DFT results

At the DFT (r2SCAN) level, Hf solute at the CSL-matched Mo(110)‖Ru(0001) interface (one solute atom per 1.05 nm², matched at 15:16 surface cells, rotated by 24.7°, Ru strained by 3% and 0.9%) (remark: not checked against measurements; an idealized interface, with no sites tried inside the Ru) shows a surface segregation energy of the solute at the Ru fracture surface relative to a substitutional site in bulk Mo (negative = favorable) of -0.26 eV. According to TASK, N substituting for O, with H added, near the a-Al₂O₃/a-InGaZnO₄ interface (2.7 Å into the amorphous Al2O3 from interface 1) (remark: one site in one model; the glass itself may hold the carrier; the passivant doesn't stay bonded at the defect; includes a wider rearrangement of the stack; an unsure charge correction; its depth differs with its charge; the same calculation in HSE06 missed its lab check) has a +5/0 trap level above the valence band edge of amorphous InGaZnO₄ of 0.86 eV. According to r²SCAN with HSE06 band edges, a Zn interstitial defect (Znᵢ) in Al₃GaP₄ (P4̄3m, cubic) (an ordered alloy) (remark: a further charge may be stable; a lower state may be missing) has a highest thermodynamically stable charge state of 2 e. At the PW6B95-D3(BJ)//ωB97X-D3(BJ) level, the ligand redistribution Ti(CH₃)Cl₃(g) + SiH(CH₃)₃(g) → TiH(CH₃)Cl₂(g) + SiCl(CH₃)₃(g) (remark: not checked against measurements) shows a 298 K reaction enthalpy of 79.0 kJ/mol.